When Li4Fe3V3W2O16 (P1) is calculated with r2SCAN+U, the other spins edge below the valence band top is 0.43 eV and the other spins edge above the conduction band bottom is 0.78 eV.
When Li3V5O8 (C2/m) is calculated with r2SCAN+U, the other spins edge below the valence band top is 0.01 eV and the other spins edge above the conduction band bottom is 0.09 eV.